DFT results

r2SCAN+DMFT at 600 K with J = 0.2 eV and a fixed double counting, paramagnetic gives La2Co3Ru [C2/m] (j: 0.2, double counting: fixed, bands: r2scan, kelvin: 600) a gap in the paramagnetic DMFT spectral function of 0.0 eV, a DMFT mass renormalization of 1.50, a Sommerfeld constant per formula unit calculated within DMFT of 31.0 mJ/(mol K²), a maximum persistent local magnetic moment along one axis in the paramagnetic state (DMFT) of 0.30 μB and a largest single-axis instantaneous local moment from dynamical mean-field theory of 1.42 μB.

PBEsol+DMFT at 600 K, paramagnetic gives K5Mo4Nb4O24Sr3 [C2] (double counting: following, bands: pbesol, kelvin: 600) a gap in the paramagnetic DMFT spectral function of 0.0 eV, a DMFT mass renormalization of 1.50, a Sommerfeld constant per formula unit calculated within DMFT of 71.0 mJ/(mol K²), a maximum persistent local magnetic moment along one axis in the paramagnetic state (DMFT) of 0.56 μB and a largest single-axis instantaneous local moment from dynamical mean-field theory of 1.72 μB.

PBEsol+DMFT at 600 K with a fixed double counting, paramagnetic gives Nb3C2 (niobium carbide) [Fddd] a gap in the paramagnetic DMFT spectral function of 0.0 eV, a DMFT mass renormalization of 1.08, a Sommerfeld constant per formula unit calculated within DMFT of 7.5 mJ/(mol K²), a largest single-axis instantaneous local moment from dynamical mean-field theory of 1.68 μB and a maximum persistent local magnetic moment along one axis in the paramagnetic state (DMFT) of 0.10 μB.

r2SCAN+DMFT at 600 K with a fixed double counting, paramagnetic gives the Co-Sn compound Co8Sn [R-3] (double counting: fixed, bands: r2scan, kelvin: 600) a gap in the paramagnetic DMFT spectral function of 0.0 eV, a maximum persistent local magnetic moment along one axis in the paramagnetic state (DMFT) of 0.94 μB and a largest single-axis instantaneous local moment from dynamical mean-field theory of 1.61 μB.

r2SCAN+DMFT at 600 K with a fixed double counting, paramagnetic gives the Ta-Nb-Co compound Ta2NbCo9 [P-3m1] (double counting: fixed, bands: r2scan, kelvin: 600) a gap in the paramagnetic DMFT spectral function of 0.0 eV, a DMFT mass renormalization of 1.41, a maximum persistent local magnetic moment along one axis in the paramagnetic state (DMFT) of 0.16 μB and a largest single-axis instantaneous local moment from dynamical mean-field theory of 1.71 μB.

r2SCAN+DMFT at 600 K with a fixed double counting, paramagnetic predicts that CoRhSi (cobalt rhodium silicide) [Pnma] (double counting: fixed, bands: r2scan, kelvin: 600) has a gap in the paramagnetic DMFT spectral function of 0.0 eV, a DMFT mass renormalization of 1.50, a Sommerfeld constant per formula unit calculated within DMFT of 8.1 mJ/(mol K²), a maximum persistent local magnetic moment along one axis in the paramagnetic state (DMFT) of 0.30 μB and a largest single-axis instantaneous local moment from dynamical mean-field theory of 1.37 μB.

PBEsol+DMFT at 600 K with a fixed double counting, paramagnetic predicts that Ti4ZnN2 [Cmcm] has a gap in the paramagnetic DMFT spectral function of 0.0 eV, a DMFT mass renormalization of 1.18, a Sommerfeld constant per formula unit calculated within DMFT of 6.7 mJ/(mol K²), a largest single-axis instantaneous local moment from dynamical mean-field theory of 1.60 μB and a maximum persistent local magnetic moment along one axis in the paramagnetic state (DMFT) of 0.11 μB.

r2SCAN+DMFT at 600 K with a fixed double counting, paramagnetic gives LuFeC (lutetium iron carbide) [P42/mmc] (double counting: fixed, bands: r2scan, kelvin: 600) a gap in the paramagnetic DMFT spectral function of 0.0 eV, a maximum persistent local magnetic moment along one axis in the paramagnetic state (DMFT) of 0.85 μB and a largest single-axis instantaneous local moment from dynamical mean-field theory of 1.87 μB.

r2SCAN+DMFT at 600 K with a fixed double counting, paramagnetic predicts that the Fe-Ru-Pd compound Fe2RuPd [Fm-3m] (double counting: fixed, bands: r2scan, kelvin: 600) has a gap in the paramagnetic DMFT spectral function of 0.0 eV, a maximum persistent local magnetic moment along one axis in the paramagnetic state (DMFT) of 2.57 μB and a largest single-axis instantaneous local moment from dynamical mean-field theory of 2.81 μB.

PBEsol+DMFT at 600 K with a fixed double counting, paramagnetic predicts that LiNiN [Pmc21] (double counting: fixed, bands: pbesol, kelvin: 600) has a gap in the paramagnetic DMFT spectral function of 0.0 eV, a DMFT mass renormalization of 1.45, a Sommerfeld constant per formula unit calculated within DMFT of 6.6 mJ/(mol K²), a maximum persistent local magnetic moment along one axis in the paramagnetic state (DMFT) of 0.23 μB and a largest single-axis instantaneous local moment from dynamical mean-field theory of 1.16 μB.

r2SCAN+DMFT at 600 K with a fixed double counting, paramagnetic predicts that Nb3V2Te4 (niobium vanadium telluride) [P2/m] (double counting: fixed, bands: r2scan, kelvin: 600) has a gap in the paramagnetic DMFT spectral function of 0.0 eV, a DMFT mass renormalization of 1.24, a Sommerfeld constant per formula unit calculated within DMFT of 11.6 mJ/(mol K²), a maximum persistent local magnetic moment along one axis in the paramagnetic state (DMFT) of 0.23 μB and a largest single-axis instantaneous local moment from dynamical mean-field theory of 1.90 μB.

PBEsol+DMFT at 600 K with a fixed double counting, paramagnetic predicts that Fe4Co3Ni [Im-3m] (double counting: fixed, bands: pbesol, kelvin: 600) has a gap in the paramagnetic DMFT spectral function of 0.0 eV, a maximum persistent local magnetic moment along one axis in the paramagnetic state (DMFT) of 2.42 μB and a largest single-axis instantaneous local moment from dynamical mean-field theory of 2.69 μB.

r2SCAN+DMFT at 600 K with a fixed double counting, paramagnetic predicts that NaY4Co5C5 (sodium yttrium cobalt carbide) [P42/m] (double counting: fixed, bands: r2scan, kelvin: 600) has a gap in the paramagnetic DMFT spectral function of 0.0 eV, a maximum persistent local magnetic moment along one axis in the paramagnetic state (DMFT) of 0.70 μB and a largest single-axis instantaneous local moment from dynamical mean-field theory of 1.51 μB.

r2SCAN+DMFT at 600 K with a fixed double counting, paramagnetic predicts that Ti4VO5 (titanium vanadium oxide) [C2/m] (double counting: fixed, bands: r2scan, kelvin: 600) has a gap in the paramagnetic DMFT spectral function of 0.0 eV, a maximum persistent local magnetic moment along one axis in the paramagnetic state (DMFT) of 0.92 μB and a largest single-axis instantaneous local moment from dynamical mean-field theory of 1.90 μB.

r2SCAN+DMFT at 600 K, paramagnetic gives LiNi2O4 (lithium nickel oxide) [Fd-3m] (double counting: following, bands: r2scan, kelvin: 600) a gap in the paramagnetic DMFT spectral function of 0.0 eV, a maximum persistent local magnetic moment along one axis in the paramagnetic state (DMFT) of 0.45 μB and a largest single-axis instantaneous local moment from dynamical mean-field theory of 1.24 μB.

PBEsol+DMFT at 600 K with a fixed double counting, paramagnetic predicts that K5Ti6Te12 [Cm] has a gap in the paramagnetic DMFT spectral function of 0.0 eV, a DMFT mass renormalization of 1.67, a Sommerfeld constant per formula unit calculated within DMFT of 116.7 mJ/(mol K²), a largest single-axis instantaneous local moment from dynamical mean-field theory of 1.64 μB and a maximum persistent local magnetic moment along one axis in the paramagnetic state (DMFT) of 0.61 μB.

PBEsol+DMFT at 600 K with a fixed double counting, paramagnetic predicts that CuNi2S4 [Fd-3m] (double counting: fixed, kelvin: 600) has a gap in the paramagnetic DMFT spectral function of 0.0 eV, a DMFT mass renormalization of 1.20, a Sommerfeld constant per formula unit calculated within DMFT of 12.7 mJ/(mol K²), a maximum persistent local magnetic moment along one axis in the paramagnetic state (DMFT) of 0.20 μB and a largest single-axis instantaneous local moment from dynamical mean-field theory of 1.14 μB.

PBEsol+DMFT at 600 K with U = 7.2 eV, J = 0.88 eV and a fixed double counting, paramagnetic predicts that La2FeNiSi2 (lanthanum iron nickel silicide) [P4/nmm] (u: 7.2, j: 0.88, double counting: fixed, kelvin: 600) has a gap in the paramagnetic DMFT spectral function of 0.0 eV, a DMFT mass renormalization of 1.40, a Sommerfeld constant per formula unit calculated within DMFT of 15.7 mJ/(mol K²), a maximum persistent local magnetic moment along one axis in the paramagnetic state (DMFT) of 0.80 μB and a largest single-axis instantaneous local moment from dynamical mean-field theory of 1.97 μB.

PBEsol+DMFT at 600 K with a fixed double counting, paramagnetic predicts that Ti8Fe16AlSi7 (titanium iron aluminum silicide) [Fm-3m] (double counting: fixed, bands: pbesol, kelvin: 600) has a gap in the paramagnetic DMFT spectral function of 0.0 eV, a DMFT mass renormalization of 1.31, a Sommerfeld constant per formula unit calculated within DMFT of 34.3 mJ/(mol K²), a maximum persistent local magnetic moment along one axis in the paramagnetic state (DMFT) of 0.11 μB and a largest single-axis instantaneous local moment from dynamical mean-field theory of 1.61 μB.

PBEsol+DMFT at 600 K with a fixed double counting, paramagnetic gives Co3Si (cobalt silicide) [Cmcm] (double counting: fixed, bands: pbesol, kelvin: 600) a gap in the paramagnetic DMFT spectral function of 0.0 eV, a DMFT mass renormalization of 2.02, a Sommerfeld constant per formula unit calculated within DMFT of 48.4 mJ/(mol K²), a maximum persistent local magnetic moment along one axis in the paramagnetic state (DMFT) of 0.86 μB and a largest single-axis instantaneous local moment from dynamical mean-field theory of 1.61 μB. Experiment gives Co3Si (phase not stated) a band gap of 0 eV (metallic, no gap).

PBEsol+DMFT at 600 K with a fixed double counting, paramagnetic predicts that the La-Co-Ni compound La12CoNi6 [Im-3] (double counting: fixed, bands: pbesol, kelvin: 600) has a gap in the paramagnetic DMFT spectral function of 0.0 eV, a DMFT mass renormalization of 2.03, a Sommerfeld constant per formula unit calculated within DMFT of 98.1 mJ/(mol K²), a maximum persistent local magnetic moment along one axis in the paramagnetic state (DMFT) of 1.57 μB and a largest single-axis instantaneous local moment from dynamical mean-field theory of 1.87 μB.

r2SCAN+DMFT at 600 K with a fixed double counting, paramagnetic gives the Ti-Mn-Al compound Ti3Mn5Al [C2/m] (double counting: fixed, bands: r2scan, kelvin: 600) a gap in the paramagnetic DMFT spectral function of 0.0 eV, a maximum persistent local magnetic moment along one axis in the paramagnetic state (DMFT) of 0.56 μB and a largest single-axis instantaneous local moment from dynamical mean-field theory of 2.13 μB.

PBEsol+DMFT at 600 K with a fixed double counting, paramagnetic predicts that Fe2NiPdAl4 [P4/mmm] (double counting: fixed, bands: pbesol, kelvin: 600) has a gap in the paramagnetic DMFT spectral function of 0.0 eV, a DMFT mass renormalization of 2.23, a Sommerfeld constant per formula unit calculated within DMFT of 30.2 mJ/(mol K²), a maximum persistent local magnetic moment along one axis in the paramagnetic state (DMFT) of 0.99 μB and a largest single-axis instantaneous local moment from dynamical mean-field theory of 1.89 μB.

PBEsol+DMFT at 600 K with a fixed double counting, paramagnetic predicts that the Ni-Pd-Cu compound Ni2Pd3Cu [P4mm] has a gap in the paramagnetic DMFT spectral function of 0.0 eV, a DMFT mass renormalization of 2.00, a Sommerfeld constant per formula unit calculated within DMFT of 67.1 mJ/(mol K²), a largest single-axis instantaneous local moment from dynamical mean-field theory of 1.07 μB and a maximum persistent local magnetic moment along one axis in the paramagnetic state (DMFT) of 0.51 μB.

r2SCAN+DMFT at 600 K with a fixed double counting, paramagnetic gives the Y-Mn-Ga-Al compound Y4Mn3Ga4Al [R3m] (double counting: fixed, kelvin: 600) a gap in the paramagnetic DMFT spectral function of 0.0 eV, a maximum persistent local magnetic moment along one axis in the paramagnetic state (DMFT) of 2.91 μB and a largest single-axis instantaneous local moment from dynamical mean-field theory of 3.25 μB.

PBEsol+DMFT at 600 K with a fixed double counting, paramagnetic predicts that MgTi2CN2 [P-3m1] has a gap in the paramagnetic DMFT spectral function of 0.0 eV, a DMFT mass renormalization of 1.05, a Sommerfeld constant per formula unit calculated within DMFT of 0.7 mJ/(mol K²), a largest single-axis instantaneous local moment from dynamical mean-field theory of 1.49 μB and a maximum persistent local magnetic moment along one axis in the paramagnetic state (DMFT) of 0.04 μB.

r2SCAN+DMFT at 600 K with a fixed double counting, paramagnetic gives the Fe-Ni-Pd compound Fe4NiPd3 [I4/mmm] (double counting: fixed, bands: r2scan, kelvin: 600) a gap in the paramagnetic DMFT spectral function of 0.0 eV, a maximum persistent local magnetic moment along one axis in the paramagnetic state (DMFT) of 2.59 μB and a largest single-axis instantaneous local moment from dynamical mean-field theory of 2.80 μB.

r2SCAN+DMFT at 600 K with a fixed double counting, paramagnetic gives Fe4GeMo4Si3 [Pm] (double counting: fixed, bands: r2scan, kelvin: 600) a gap in the paramagnetic DMFT spectral function of 0.0 eV and a maximum persistent local magnetic moment along one axis in the paramagnetic state (DMFT) of 1.00 μB.

PBEsol+DMFT at 600 K with a fixed double counting, paramagnetic predicts that ThFe2Ge2 (thorium iron germanide) [I4/mmm] (double counting: fixed, bands: pbesol, kelvin: 600) has a gap in the paramagnetic DMFT spectral function of 0.0 eV, a DMFT mass renormalization of 1.94, a Sommerfeld constant per formula unit calculated within DMFT of 28.8 mJ/(mol K²), a maximum persistent local magnetic moment along one axis in the paramagnetic state (DMFT) of 0.94 μB and a largest single-axis instantaneous local moment from dynamical mean-field theory of 2.00 μB.

PBEsol+DMFT at 600 K with a fixed double counting, paramagnetic gives Ti2Te3 (titanium telluride) [C2/m] (double counting: fixed, bands: pbesol, kelvin: 600) a gap in the paramagnetic DMFT spectral function of 0.0 eV, a DMFT mass renormalization of 1.44, a Sommerfeld constant per formula unit calculated within DMFT of 15.6 mJ/(mol K²), a maximum persistent local magnetic moment along one axis in the paramagnetic state (DMFT) of 0.47 μB and a largest single-axis instantaneous local moment from dynamical mean-field theory of 1.69 μB.

r2SCAN+DMFT at 600 K with a fixed double counting, paramagnetic predicts that the Nb-V-Mn compound Nb3V2Mn7 [P4/mmm] has a gap in the paramagnetic DMFT spectral function of 0.0 eV, a largest single-axis instantaneous local moment from dynamical mean-field theory of 2.80 μB and a maximum persistent local magnetic moment along one axis in the paramagnetic state (DMFT) of 2.11 μB.

r2SCAN+DMFT at 600 K with a fixed double counting, paramagnetic predicts that CoFe3Li2Nb2P4 [P-42m] (double counting: fixed, bands: r2scan, kelvin: 600) has a gap in the paramagnetic DMFT spectral function of 0.0 eV, a maximum persistent local magnetic moment along one axis in the paramagnetic state (DMFT) of 0.99 μB and a largest single-axis instantaneous local moment from dynamical mean-field theory of 1.88 μB.